Calculated properties

[HSE06] rutile titanium dioxide, Al on the Ti site, charge +1, spin 1, about Cs symmetry, nucleus: Ti with 6 O at 1.84 to 2.15 Å, 2.15 Å from the atom with the most spin, mean of 2 alike: isotropic ⁴⁷Ti hyperfine coupling a = 1.42 MHz, axial ⁴⁷Ti hyperfine coupling b (A∥ = a + 2b) = -0.08 MHz, quadrupole coupling eQVzz/h of ⁴⁷Ti = -18.2 MHz, field-gradient asymmetry η = 0.46, net spin on the atom (in its Voronoi cell) = -0.019 electrons, net s spin on the atom (in its PAW sphere) = -0.001 electrons
[PBEsol on HSE06 geometries] monoclinic HfO2 (space group P21/c), Ti on Hf's site next to a vacancy of O, charge -2, spin 1, on the O site with 4 Hf at a mean 2.20 Å, about C1 symmetry, nucleus: Ti with 6 O at 2.13 to 2.29 Å, part of the defect and with the most spin (remark: transition-metal guests' couplings missed their lab check; much of the isotropic part may be the PAW potential's error; the orbital term is left out, and may be large): isotropic ⁴⁷Ti hyperfine coupling a = 20.2 MHz
[HSE06] tetragonal strontium titanate (space group #140), complex of a Sr vacancy and interstitial H, charge 0, spin 1/2, about C1 symmetry, nucleus: Ti with 6 O at 1.84 to 2.10 Å, 2.06 Å from the atom with the most spin (remark: this charge is never the stable one; some of the distortion may be the host's own): isotropic ⁴⁷Ti hyperfine coupling a = 3.50 MHz, axial ⁴⁷Ti hyperfine coupling b (A∥ = a + 2b) = -0.21 MHz, quadrupole coupling eQVzz/h of ⁴⁷Ti = -13.1 MHz, field-gradient asymmetry η = 0.59, net spin on the atom (in its Voronoi cell) = -0.028 electrons, net s spin on the atom (in its PAW sphere) = -0.001 electrons